First-principles data

Within r2SCAN for the defects, against the other code's G0W0 band edges, ordered AcGa$_{0.5}$Al$_{0.5}$O$_3$ (Fm$\bar{3}$m) is found to have a p-type doping limit above G0W0's valence-band top of 1.55 eV and a n-type doping limit below G0W0's conduction-band bottom of 1.35 eV. Cs$_4$Ta$_3$Ni$_3$As$_6$ (C222) was studied in r2SCAN+rVV10 (remark: the magnetic order is undecided), where its largest atomic moment equals 0.17 μB, its magnetisation equals 0.00 T, its size of the spin polarisation at Fermi level equals 12 % and its lead of parallel spins over the best other order equals -2 meV per magnetic atom. La$_5$N$_4$H (C2/m) was studied in r²SCAN, where its magnetic moment equals 0.00 μB per atom. Ce$_2$Mn$_2$C$_3$ (C2/m) was studied in GGA-PBEsol, where its volume equals 13.0 Å³ per atom. Within r²SCAN, BaLaCuTiO6 (P4/mmm) is found to have a shear modulus of 95 GPa and a Young's modulus of 238 GPa. A (010)-oriented surface of TiVO$_4$(OH) (Pnma) was studied in r2SCAN+U+rVV10, where its ionization energy equals 8.11 eV. SrTi$_2$O$_5$ (Cmcm) was studied in HSE, where its magnetic moment equals 0.00 μB per atom. Sc$_2$TaN$_3$ (P6$_3$/mmc) was studied in r²SCAN, where its bulk modulus equals 266 GPa. Within RPA, on RPBE's structures, the (01-12) surface of Ti3C2N (P-3m1) (sites: 1) is found to have an adsorption energy of H in the RPA of -0.08 eV. La$_4$FeIr$_5$ (C2/m) was studied in r²SCAN, where its bulk modulus equals 119 GPa. Within r²SCAN, Hf5Si3 (I4/mcm) is found to have a volume of 18.2 Å³ per atom. Within r²SCAN, the neutral V$_{\mathrm{Ni}}$ defect in La$_2$Ni$_3$PdSb$_4$ (Pccm) is found to have a change of the net moment by a vacancy of 0.00 μB. A (110)-oriented surface of SrNiSi (P2$_1$3) (slab: large) was studied in r²SCAN, where its adsorption energy of H by r2SCAN equals -0.82 eV, its adsorption energy of N by r2SCAN equals -0.71 eV and its adsorption energy of H less that of N by r2SCAN equals -0.11 eV. Within HSE, Si$_2$O$_3$Cl$_2$ (R$\bar{3}$) is found to have a calculated band gap of 7.22 eV. La$_{11}$TcTe$_{12}$S$_6$ (Cm) was studied in r2SCANh, where its largest atomic moment equals 2.83 μB, its magnetisation equals 0.00 T and its lead of parallel spins over the best other order equals -2 meV per magnetic atom. Within r²SCAN, a (110)-oriented surface of La$_2$Sn$_2$O$_7$ (Fd$\bar{3}$m) is found to have a surface energy of 1.24 J/m².